First-principles data

Cs2 Si1 Te3 in No. 12 by r2SCAN+rVV10 => enthalpy of formation -0.8 eV per atom
O17 V7 Zn1 in No. 3 by r2SCAN+U => enthalpy of formation -2.3 eV per atom
Cu1 Ga1 Mg1 Se4 Sr1 in No. 82 by DFT-r2SCAN => mass per unit volume 4.80 g cm⁻³, decomposition energy (negative if stable) 89 meV per atom, cohesive energy per atom 3.70 eV per atom
B3 Ca5 N6 in No. 229 by r2SCAN+rVV10 => atomic volume 14 A^3/atom